DFT results

SrSc2ZrO6 (space group P4/mmm) was studied in evGW0@r2SCAN, where its computed direct band gap equals 2.487 eV.

Within PBEsol, LaGaSn (space group P6/mmm) is found to have a mass density of 7.000 g cm⁻³, a mean NN distance of 2.902 angstrom, an a of 4.635 angstrom, a unit-cell parameter c of 8.347 angstrom and an average La-site bond length (14 nearest neighbors) of 3.505 angstrom.